First-principles data

AM05 run on YSn3Sb4 [Pm-3m] (remark: doubtful: the cell and its end members may not have kept one structure) finished: ΔE_mix vs. Fm-3m SnSb and Fm-3m YSb = 96.25 meV atom⁻¹
PBEsol run on Y3SnSb4 [Pm-3m, no. 221] (remark: doubtful: the cell and its end members may not have kept one structure) finished: ΔE_mix vs. Fm-3m SnSb and Fm-3m YSb = 75.77 meV atom⁻¹